DFT results

PBEsol+DMFT gives Zr3TiO8 [P-43m] a calculated band gap of 4.87 eV.